Computed values

Calculations on a neutral vacant tantalum site (VTa) in a sheet of tantalum diselenide (cell size N_atoms = 36) with DFT (PBE) yield an out-of-plane distance between the outermost atoms of 3.301 Å, a mean radial displacement of the defect's first coordination shell (positive outward) of -0.015 Å and a largest displacement magnitude among host-lattice atoms of 0.109 Å.
Calculations on a neutral sulfur-on-selenium antisite (SSe) in a sheet of SnPbSSe (cell size N_atoms = 36) with DFT-LDA yield an out-of-plane distance between the outermost atoms of 2.842 Å, a mean radial displacement of the defect's first coordination shell (positive outward) of -0.048 Å and a largest displacement magnitude among host-lattice atoms of 0.087 Å.
Calculations on antimony-site silicon (SiSb) (site 3 of 4) in a sheet of Sb6SSe4Te4 (16.7% Si-doped) with DFT (PBEsol) yield an out-of-plane distance between the outermost atoms of 6.824 Å, an average nearest-neighbor distance at the 6-coordinate dopant site of 2.682 Å and a per-atom area change ΔA/A_0 of -2.272 %.
Calculations on P substituting for Se in a sheet of HfSe2 (under -0.8% of biaxial strain in its plane, 12.5% P) with DFT (PBEsol) yield an out-of-plane distance between the outermost atoms of 3.216 Å, an average nearest-neighbor distance at the 3-coordinate dopant site of 2.540 Å and a per-atom area change ΔA/A_0 of 0.000 %.
With DFT (PBEsol), we obtain for a neutral vacant sulfur site (VS) (4-fold site) in a sheet of nickel gallium sulfide (cell size N_atoms = 28) an out-of-plane distance between the outermost atoms of 8.685 Å, a mean radial displacement of the defect's first coordination shell (positive outward) of -0.335 Å and a largest displacement magnitude among host-lattice atoms of 1.337 Å.
With PBE+D3(BJ), we obtain for a 2D sheet of SbVSe4 in P2/m, No. 10 (number of layers: 2) an out-of-plane distance between the outermost atoms of 8.819 Å and a mean layer spacing of 5.688 Å.
With DFT (PBE), we obtain for a film, in (111) orientation, of titanium hydride (~10 Å thick, outermost H replaced by Cl) an out-of-plane distance between the outermost atoms of 11.18 Å and a first-neighbor distance from a substitutional site to the film's host atoms of 2.435 Å.
With DFT (PBE), we obtain for As substituting for Se in a sheet of SnSSe (14.3% As) an out-of-plane distance between the outermost atoms of 3.198 Å, an average nearest-neighbor distance at the 3-coordinate dopant site of 2.723 Å and a per-atom area change ΔA/A_0 of -1.261 %.
With DFT (PBEsol), we obtain for a film, in (111) orientation, of gold (slab thickness of about 12 Å) (remark: doubtful) an out-of-plane distance between the outermost atoms of 9.467 Å.
Calculations on silicon-site germanium (GeSi) in a sheet of SnSiTe (5.56% Ge-doped) with DFT (PBEsol) yield an out-of-plane distance between the outermost atoms of 7.674 Å, an average nearest-neighbor distance at the 4-coordinate dopant site of 2.712 Å and a per-atom area change ΔA/A_0 of 1.370 %.
Calculations on a neutral vacant antimony site (VSb) (next to 1 Se and 5 Te) in a sheet of Sb4SeTe5 (cell size N_atoms = 20) with DFT (PBEsol) yield an out-of-plane distance between the outermost atoms of 7.395 Å, a mean radial displacement of the defect's first coordination shell (positive outward) of -0.051 Å and a largest displacement magnitude among host-lattice atoms of 1.377 Å.
Calculations on a 2D sheet of H2P2ZrO6 in P-3m1, No. 164 (thickness 1 layer) with PBE+D3(BJ) yield an out-of-plane distance between the outermost atoms of 6.104 Å and an a-axis length of 5.478 Å.
Calculations on a neutral titanium-on-hafnium antisite (TiHf) in a sheet of Hf3TiSe8 (cell size N_atoms = 36) with DFT (PBE) yield an out-of-plane distance between the outermost atoms of 3.183 Å, a mean radial displacement of the defect's first coordination shell (positive outward) of -0.080 Å and a largest displacement magnitude among host-lattice atoms of 0.082 Å.
With DFT (PBEsol), we obtain for Cu substituting for Fe in a sheet of FeBr2 (14.3% Cu) an out-of-plane distance between the outermost atoms of 3.021 Å, an average nearest-neighbor distance at the 6-coordinate dopant site of 2.590 Å and a per-atom area change ΔA/A_0 of 0.981 %.
Calculations on molybdenum-site vanadium in a sheet of molybdenum diselenide (14.3% V-doped) with r2SCAN meta-GGA yield an out-of-plane distance between the outermost atoms of 3.327 Å, an average nearest-neighbor distance at the 6-coordinate dopant site of 2.490 Å and a per-atom area change ΔA/A_0 of 0.407 %.
With DFT (PBEsol), we obtain for tin-site indium (InSn) in a sheet of HfSnSe4 (16.7% In-doped) an out-of-plane distance between the outermost atoms of 3.311 Å, an average nearest-neighbor distance at the 6-coordinate dopant site of 2.760 Å and a per-atom area change ΔA/A_0 of -0.230 %.
Calculations on a neutral selenium-on-bismuth antisite (SeBi) (site 1 of 3) in a sheet of Bi3SbSeTe5 (cell size N_atoms = 20) with r2SCAN meta-GGA yield an out-of-plane distance between the outermost atoms of 7.749 Å, a mean radial displacement of the defect's first coordination shell (positive outward) of 0.036 Å and a largest displacement magnitude among host-lattice atoms of 0.719 Å.
With rev-vdW-DF2, we obtain for a neutral vacant antimony site (VSb) (site 2 of 2) in a sheet of GeSb2Se4 (cell size N_atoms = 28) an out-of-plane distance between the outermost atoms of 10.39 Å, a mean radial displacement of the defect's first coordination shell (positive outward) of -0.060 Å and a largest displacement magnitude among host-lattice atoms of 0.250 Å.
Calculations on a neutral Se-on-Si antisite in a sheet of HgSiCSe (under +1.5% of biaxial strain in its plane, 36-atom cell) with DFT (PBE) yield an out-of-plane distance between the outermost atoms of 3.541 Å, a mean radial displacement of the defect's first coordination shell (positive outward) of 0.093 Å and a largest displacement magnitude among host-lattice atoms of 0.576 Å.
Calculations on titanium-site iron (FeTi) in a sheet of TiSSe (8.33% Fe-doped) with DFT (PBEsol) yield an out-of-plane distance between the outermost atoms of 3.140 Å, an average nearest-neighbor distance at the 6-coordinate dopant site of 2.360 Å and a per-atom area change ΔA/A_0 of -1.767 %.
Calculations on a neutral vacant selenium site (VSe) (site 1 of 3) in a sheet of HfSSe (cell size N_atoms = 27) with DFT (PBEsol) yield an out-of-plane distance between the outermost atoms of 3.415 Å, a mean radial displacement of the defect's first coordination shell (positive outward) of 0.306 Å and a largest displacement magnitude among host-lattice atoms of 0.318 Å.
Calculations on tellurium-site bismuth (BiTe) in a sheet of HfSTe (8.33% Bi-doped) with DFT (PBE) yield an out-of-plane distance between the outermost atoms of 3.426 Å, an average nearest-neighbor distance at the 3-coordinate dopant site of 3.057 Å and a per-atom area change ΔA/A_0 of -0.574 %.
Calculations on a neutral Se vacancy in a sheet of Mo3Se2S4 (36-atom cell) with DFT (PBE) yield an out-of-plane distance between the outermost atoms of 3.475 Å, a mean radial displacement of the defect's first coordination shell (positive outward) of -0.004 Å and a largest displacement magnitude among host-lattice atoms of 0.102 Å.
With DFT (PBEsol), we obtain for chlorine-site selenium (Se_Cl) in a sheet of vanadium(III) oxychloride (25% Se-doped) an out-of-plane distance between the outermost atoms of 5.255 Å, an average nearest-neighbor distance at the 2-coordinate dopant site of 2.339 Å and a per-atom area change ΔA/A_0 of -2.192 %.
Calculations on a neutral Se-on-Sb antisite (3-fold site) in a sheet of Bi2Sb2Se3Te3 (20-atom cell) with DFT (PBEsol) yield an out-of-plane distance between the outermost atoms of 7.609 Å, a mean radial displacement of the defect's first coordination shell (positive outward) of 0.133 Å and a largest displacement magnitude among host-lattice atoms of 0.797 Å.
Calculations on selenium-site bromine (BrSe) in a sheet of tin diselenide (12.5% Br-doped) with DFT (PBE) yield an out-of-plane distance between the outermost atoms of 3.461 Å, an average nearest-neighbor distance at the 3-coordinate dopant site of 2.967 Å and a per-atom area change ΔA/A_0 of 1.867 %.
With DFT (PBE), we obtain for a neutral selenium-on-sulfur antisite (SeS) (site 3 of 3) in a sheet of Pt4SeS7 (cell size N_atoms = 36) an out-of-plane distance between the outermost atoms of 2.858 Å, a mean radial displacement of the defect's first coordination shell (positive outward) of 0.009 Å and a largest displacement magnitude among host-lattice atoms of 0.038 Å.
With r2SCAN meta-GGA, we obtain for a neutral P-on-Ti antisite in a sheet of TiPBr (36-atom cell) an out-of-plane distance between the outermost atoms of 3.036 Å, a mean radial displacement of the defect's first coordination shell (positive outward) of 0.027 Å and a largest displacement magnitude among host-lattice atoms of 0.130 Å.
With DFT (PBEsol), we obtain for a neutral vacant bismuth site (VBi) in a sheet of BiSbTe3 (cell size N_atoms = 20) an out-of-plane distance between the outermost atoms of 7.725 Å, a mean radial displacement of the defect's first coordination shell (positive outward) of 0.032 Å and a largest displacement magnitude among host-lattice atoms of 1.814 Å.
With DFT (PBE), we obtain for nitrogen-site carbon (CN) in a sheet of boron nitride (11.1% C-doped) an out-of-plane distance between the outermost atoms of 0.000 Å, an average nearest-neighbor distance at the 3-coordinate dopant site of 1.515 Å and a per-atom area change ΔA/A_0 of 1.758 %.
Calculations on a neutral tellurium-on-chromium antisite (TeCr) in a sheet of GeCrTe3 (cell size N_atoms = 30) with DFT (PBEsol) yield an out-of-plane distance between the outermost atoms of 3.706 Å, a mean radial displacement of the defect's first coordination shell (positive outward) of 0.267 Å and a largest displacement magnitude among host-lattice atoms of 0.276 Å.
Calculations on a neutral vacant carbon site (VC) (site 1 of 3) in a sheet of Pb3Si2C3 (cell size N_atoms = 32) with DFT (PBE) yield an out-of-plane distance between the outermost atoms of 12.11 Å, a mean radial displacement of the defect's first coordination shell (positive outward) of -1.669 Å and a largest displacement magnitude among host-lattice atoms of 1.669 Å.